Computed values

RPBE//rev-vdW-DF2 gives the reaction MoOF4* → MoOF3* + F* on Mo(110) precovered with 14.3 Zn per nm² (1.12 nm² cell) (remark: DFT didn't follow the whole path) an energy barrier for the surface reaction from the adsorbed initial state of 0.64 eV and an E_TS − E(gas-phase reactant) of 0.33 eV. a collision-limit estimate on ωB97M-V//PBE0-D3(BJ) gives the gas-phase reaction Cr(CO)5(NH3) → Cr(CO)5 + NH3 (remark: not checked against measurements) a log10 of the upper limit to the high-pressure-limit rate constant (s⁻¹) at 200 °C of 4.9, a log10 of the upper limit to the high-pressure-limit rate constant (s⁻¹) at 300 °C of 7.1 and a log10 of the upper limit to the high-pressure-limit rate constant (s⁻¹) at 400 °C of 8.6. rev-vdW-DF2//r²SCAN+rVV10 gives the reaction Ni* + 2 Cl* + 2 C2H6(g) → Ni(C2H5)2(g) + 2 HCl(g) at the added Ni atom (originally bonded to 4 Cl) on NiCl2(10-14) with one added NiCl2 unit (1.44 nm² cell) (remark: r2SCAN+rVV10 missed its lab check on which materials etch) an overall reaction energy, normalised to the number of atoms removed of 3.43 eV. DFT-LDA predicts that a CaTiO3-based perovskite alloy with 1 Bi on the Ca sublattice and 1 Sc on the Ti sublattice per 8 formula units (single SQS realization, relaxed to zero stress then held at constant strain, P1 symmetry, a ≤ b ≤ c in the pseudocubic frame, monodomain state at 0 K) (remark: the same calculation in r2SCAN+rVV10 missed its lab check; the perovskite cell's tilts and polarity may come from its cation order; functionals disagree on how polar it is; seems to include a switch that may be irreversible; the cell is polar, so this may be a frozen ferroelectric's response; r2SCAN+rVV10 overestimates undoped CaTiO3's permittivity) has a dielectric constant along c between fields of ±1 MV/cm of 139, an induced dipole moment per unit volume at 1 MV/cm along +c or −c, whichever is dielectrically stiffer of 9.08 μC/cm2, an energy storage density at 1 MV/cm in the stiffer direction along the c axis of 4.22 J/cm³, an induced polarization at 1 MV/cm in the softer direction along the c axis of 15.37 μC/cm2 and an energy storage density at 1 MV/cm in the softer direction along the c axis of 5.19 J/cm³.